Computed values

## wurtzite GaN (space group P63mc), Ca on Ga's site
r²SCAN with HSE06 band edges + a polaron self-interaction correction results
remark: may be too deep; the host's gap may be too narrow; this method missed its lab check
(0/−) thermodynamic transition level above the valence band edge: 0.74 eV
(0/−) thermodynamic transition level below the conduction band edge: 2.48 eV
measured: GaN (P63mc): defect level above the valence band 169 meV (for Ca, acceptor, ion-implanted, approximate), defect level above the valence band 0.5 eV (for Ca, acceptor, -/0 transition, Ga site, photoluminescence)

## gas-phase dissociative ionization e⁻ + InMe2(NEtMe) → InMe2⁺ + NEtMe + 2 e⁻
r²SCAN-D4//ωB97X-D3(BJ) results
remark: not checked against measurements
thermodynamic threshold (T = 0 K): 8.30 eV

## an extra Si atom in amorphous Ta50N32O18, relaxed from the largest voids, mean over sites
DFT-r2SCAN results
remark: a learned potential made the glass
Bader charge of Si at the saddle point of the lowest-barrier hop: 1.15 e
V_B(Si) at the TS of the lowest-E_a hop: 12.9 Å³
magnetic moment of Si at the saddle point of the jump with the lowest migration barrier: 0.0 Bohr magnetons
distance between Si and the closest neighboring atom at the saddle point of the lowest-barrier jump: 1.81 Å

## gas-phase reaction Zr(OH)2 → Zr(OH) + OH
CCSD(T)//PBE0-D3(BJ) results
remark: not checked against measurements; a ground state's spin is unsure
bond-breaking enthalpy at 298 K: 526.3 kJ/mol

## saddle point for the gas-phase SiH₃N(CH₃)₂ + SiHCl₃ → CH₃N(CH₃)SiH₂SiCl₃ + H₂ silylation reaction, along the singlet reaction coordinate
ωB97X-D3(BJ) results
Si-H distance (shorter breaking bond): 1.70 Å
Si-H Mayer bond order (shorter breaking bond): 0.47
Si-H distance (longer breaking bond): 1.85 Å
Si-H Mayer bond order (longer breaking bond): 0.33
interatomic distance of the nascent Si-Si bond: 2.54 Å
MBO(Si–Si) for the bond being formed: 0.61

## otherwise H-covered Si(001)-2×1 with rebonded SB steps, reaction CH3* + H* → CH4(g) (recombinative desorption) at the two atoms of the upper terrace's last dimer (Ge-CH3 and Ge-H), 4.73 nm² cell
HSE06-D3(BJ)//r²SCAN+rVV10 results
remark: not checked against measurements
reaction energy ΔE_r to the isolated products: 1.11 eV
energy change of reaction up to the adsorbed products: 0.91 eV
E_des of the gaseous product: 0.20 eV

## metal-ferroelectric-metal stack of (001)-oriented P4mm BaTiO₃ and Pt(001) electrodes at zero bias, 25 cation planes thick, ending in TiO2, fcc Pt strained to fit the film, abrupt single-domain model, planes counted from the interface that the polarization points away from
r²SCAN+rVV10 results
remark: not checked against measurements
local density of states at the Fermi energy in cation plane 7: 8.1e-05 per eV per cation
local density of states at the Fermi energy in cation plane 8: 1.4e-06 per eV per cation
local density of states at the Fermi energy in cation plane 9: 8.7e-05 per eV per cation
local density of states at the Fermi energy in cation plane 10: 3.6e-06 per eV per cation
local density of states at the Fermi energy in cation plane 11: 0.00043 per eV per cation
local density of states at the Fermi energy in cation plane 12: 1.7e-05 per eV per cation

## stepped Ta(110) surface with a single Ir adatom at a close-packed step
RPBE results
energy at the lower step edge relative to the terrace: -0.488 eV